Calculations on Cu2ZnSnS4 (space group I-4) (+1.5% uniaxial strain along [100]) with DFT (PBE) yield an elastic strain energy of 0.669 meV per atom and a uniaxial tensile stress (negative in compression) of 0.757 GPa.
With DFT (PBEsol), we obtain for ordered Hf0.25Zr0.25Ti0.5N (space group Cmmm) a DOS near E_F (about ±0.2 eV) of 0.415 states/eV per atom.
Calculations on FeTaO4 (space group P2/c) with DFT (PBEsol) yield a mean atomic volume of 11 Å³/atom.
With r2SCAN+rVV10, we obtain for GeSnO2 (space group P4mm) (at 2 GPa) a mean atomic volume of 15 Å³/atom.
With GLLB-SC, we obtain for ordered Ga0.75Al0.25N (space group C2/m) (lattice fixed to that of Sc3AlN4) an average electron effective mass of 0.27 m₀.
Calculations on Ga2NSb (space group P-4m2) with PET-OMAD-S (machine-learned potential) yield a mean atomic volume of 19 Å³/atom.
Calculations on TiNbCo6 (space group P-6m2) with r2SCAN meta-GGA (remark: doubtful) yield a magnetic moment per atom of 0.6 μ_B/atom.
With HSE06 hybrid DFT, we obtain for Ca3GeS (space group Pm-3m) a computed E_gap of 0.5 eV.
Calculations on C (space group Fd-3m) with r2SCAN meta-GGA (remark: without LO-TO splitting) yield a highest phonon wavenumber at q = 0 (without LO–TO splitting) of 1324 1/cm. As measured, it has a highest zone-centre phonon of 1332 cm⁻¹ (diamond, single crystal, Raman).
Calculations on Ga2Al3BN6 (space group P3m1) with MACE-MPA-0 (machine-learned potential) (remark: without LO-TO splitting) yield a highest phonon wavenumber at q = 0 (without LO–TO splitting) of 1031 1/cm.
With PET-OMat-S (machine-learned potential), we obtain for RuWO5 (space group Amm2) (+1.5% equibiaxial strain in (100), other strain components zero) an elastic strain energy of 8.362 meV per atom and an average of the two in-plane principal stresses (tension taken as positive) of 6.263 GPa.
With PBE+D4, we obtain for ordered InTe0.5Se0.5 (space group Cm) a computed E_gap of 0.2 eV.